Simulation summary

DFT-r2SCAN gives one added water molecule (whole or as two hydroxyls) in amorphous InGaZnO4 of low density (5.53 g/cm³) (Fermi level at the conduction band minimum, against water vapour) (remark: a learned potential made the glass; not checked against measurements, and a related check on crystals missed; without dispersion) a standard deviation over sites beside voids of the formation energy (charge 0, as two hydroxyls) of 0.26 eV and a standard deviation over sites beside voids of the formation energy (charge 0, as a whole molecule) of 0.18 eV.